{"formula": "InSc3Al2N6", "sg": "Cm", "xc": "PBEsol", "atomic volume [Å3/atom]": 12}
{"formula": "KInP2S7", "sg": "C2, #5", "case": "(001) biaxial strain, ε = -2.25%", "xc": "LDA", "computed lowest direct bandgap [eV]": 1.828}